Computed values

According to DFT (r2SCAN), Hf5Pd in Cmmm has a V/N of 20.6 A^3/atom.